Calculated properties

SiBiTe₃ in R3̄, atomically thin sheet, 3 layers thick
functional: r2SCAN
EA: 3.9 eV